DFT results

According to PBEsol on HSE06 geometries, calcium substituting for gallium complexed with interstitial gallium in β-Ga2O3 (charge +1, spin 1/2, on the Ga site with 6 O at a mean 2.00 Å, about C1 symmetry, nucleus: Ga with 4 O at 1.82 to 2.12 Å and 1 Ga at 2.47 Å, part of the defect and with the most spin) (remark: this charge is never the stable one) has a C_Q(⁶⁹Ga) of -20.6 MHz and a spin-up minus spin-down electron count in the atom's Voronoi cell of 0.218 electrons.
According to PBEsol on HSE06 geometries, osmium substituting for hafnium in baddeleyite-type HfO2 (charge 0, spin 1, about C1 symmetry, nucleus: O with 1 Os at 2.09 Å and 3 Hf at 2.16 to 2.29 Å, 2.09 Å from the atom with the most spin) has a ¹⁷O isotropic hyperfine coupling constant of -5.32 MHz, a ¹⁷O anisotropic HFCC A_aniso (A∥ = A_iso + 2A_aniso) of 2.76 MHz, a ¹⁷O nuclear quadrupole coupling e²Qq/h of -2.75 MHz and a spin-up minus spin-down electron count in the atom's Voronoi cell of 0.071 electrons.
According to rev-vdW-DF2, an isolated Ti atom adsorbed on 1L-WS2 at +1.5% biaxial strain (remark: the same calculation in r2SCAN+rVV10 missed its lab check on metal adatoms; a closer site of lower spin may have been missed) has an adsorption energy referenced to the isolated gas-phase atom (negative if bound) of -2.238 eV.
At the DFT-PBEsol level, an adsorbed Sn6 cluster on an α-cristobalite SiO2(101) slab with areal densities of 2.4 nm⁻² for OSi(CH3)3 and 2.4 nm⁻² for OH (most stable structure located, not reacted with the substrate) (remark: the same calculation in r2SCAN+rVV10 missed its lab check; may include a change of the surface itself) shows a dissociation energy into adsorbed 3-atom and 3-atom clusters of 4.98 eV.
According to hybrid DFT (HSE06), gallium substituting for tin complexed with zinc substituting for tin in rutile SnO2 (charge -2, spin 1/2, about Cs symmetry, nucleus: Sn with 6 O at 2.05 to 2.09 Å, 3.63 Å from the atom with the most spin) (remark: the isotropic part lacks core polarization) has a tin-119 hyperfine tensor eigenvalue with the smallest absolute value of 11.5 MHz, an intermediate-magnitude principal value of the ¹¹⁹Sn hyperfine tensor of 12.6 MHz and a largest-magnitude principal value of the ¹¹⁹Sn hyperfine tensor of 13.1 MHz.
According to dielectric-dependent r²SCAN hybrid on r²SCAN geometries, interstitial O at the C core of the vacancy-type Frank partial dislocation in C1 Si1 (P6_3mc) (4H polytype, b = 1/4[0001], line direction ⟨11-20⟩, fault plane (0001), lowest-energy core found, one defect every 12.3 Å along the line) (remark: the same calculation in r2SCAN missed its lab check in Si; the clean core has a lower form, which was corrected for) has a defect–dislocation interaction energy at E_F = E_g/2 above the VBM, attraction counted as positive, charge +1 at the core and 0 in bulk of 4.36 eV.
At the r²SCAN on HSE06 geometries level, hafnium substituting for silicon complexed with an oxygen interstitial defect in β-Si3N4 (charge -1, spin 1/2, about C1 symmetry, nucleus: N with 3 Si at 1.71 to 1.72 Å, 4.31 Å from the atom with the most spin) (remark: this charge is never the stable one) shows a ¹⁴N quadrupole coupling constant e²qQ/h of -2.28 MHz and a spin-up minus spin-down electron count in the atom's Voronoi cell of 0.018 electrons.
At the DFT (r2SCAN) level, silicon substituting for yttrium complexed with interstitial oxygen in cubic Y2O3 (Ia-3) (charge +1, C1 symmetry, atom: the defect's Si, with 4 O as neighbours) shows a maximum eigenvalue of the atom's 3×3 on-site Hessian block (all other atoms frozen) of 43.5 eV/Å², a middle eigenvalue of the on-site force-constant matrix with all other atoms held fixed of 40.8 eV/Å² and a self-force constant along the softest principal axis with the rest of the lattice frozen of 27.6 eV/Å².
According to r²SCAN+rVV10, the etch step (*N)(*O)2Si(NH2) + HF(g) → (*N)(*O)SiF(NH2) + *OH (HF breaking the Si-O back bond, with a neighbouring group of the surface as the proton's relay) on amorphous Si2N2O terminated with 1.7 NH2, 3.4 OH and 3.4 NH groups per nm² (1.18 nm² slab cell, reaction at the Si with starting bonds of 1.63 and 1.64 Å to O and 1.71 and 1.72 Å to N, of which the 1.63 Å one is cleaved) (remark: this method missed its lab check on barriers; its edge-sharing tetrahedra may be unusually reactive; one patch of a glass that a learned potential made; one site of one small amorphous model; the surface is metastable, as it has a lower form) has an intrinsic activation barrier (referenced to the adsorbed reactants) of 1.75 eV, a transition-state energy relative to the separated reactants of 0.76 eV and a reverse activation barrier of 1.10 eV.
According to RPBE//rev-vdW-DF2, the reaction Ir(EtCp)(chd)* → Ir(EtCp)* + chd* on Ir(111) precovered with 3.7 NH per nm² (1.61 nm² cell, chd: 1,3-cyclohexadiene) (remark: the layer has a lower arrangement that the search missed; the search may have missed a lower arrangement of the layer; DFT didn't follow the whole path; the reactant is unbound in this method, so this means little) has an activation barrier relative to the adsorbed reactant of 1.76 eV.
At the DD-PBE0 on HSE06 geometries level, a lattice vacancy complexed with a fluorine interstitial defect in diamond-cubic Ge (Fd-3m) (at the measured lattice, charge 0, spin 1/2, about Cs symmetry, nucleus: Ge with 4 Ge at 2.45 Å, 6.15 Å from the atom with the most spin) (remark: sensitive to the k-mesh; the isotropic part lacks core polarization) shows an a_iso(⁷³Ge) of -9.96 MHz and an anisotropic ⁷³Ge hyperfine coupling constant b (A∥ = a + 2b) of -1.27 MHz.
At the DFT (r2SCAN) level, an Bi atom inserted into amorphous Ru72B28 (inserted into the largest voids, then relaxed, average over sites) (remark: a learned potential made the glass) shows a net Bader charge on Bi at the saddle point of the lowest-barrier jump of 0.51 e, a V_Bader(Bi) at the lowest-barrier saddle point of 17.4 Å^3, a magnetic moment of Bi at the saddle point of the lowest-barrier hop of 0 μB and a distance from Bi to its nearest atom at the easiest hop's saddle of 2.54 Å.